Bi5NbCa3 (P6_3/mcm, no. 193) by r²SCAN → crystallographic density Dx 8.06 g cm⁻³, energy relative to competing phases 81 meV atom⁻¹, cohesive energy of the solid 3.23 eV/atom, DOS at EF 0.53 per eV per atom
AlMg2B2 (R-3m, no. 166) by r²SCAN → crystallographic density Dx 2.41 g cm⁻³, cohesive energy of the solid 3.96 eV/atom, DOS at EF 0.25 per eV per atom